Computed values

Zn3S2Se (space group Imm2), -1% biaxial strain in the (010) plane / DFT-PBEsol / softest optical mode frequency at q = 0 (negative if unstable): 74.95 cm-1 / average electronic part of the relative permittivity: 6.484 / static refractive index n(0) averaged over directions: 2.546
boron arsenide (space group P$\bar{6}$m2) / GFN1-xTB (tight binding) / elastic constant C$_{33}$: 24.22 GPa / elastic constant C$_{44}$: 1.83 GPa